Simulation summary

CaAg₂SiSe₄ (No. 23) | HSE06 | volume: 24.9 Å³ per atom
In15ReSe16S8 (P1) | r²SCANh | volume: 33.8 Å³ per atom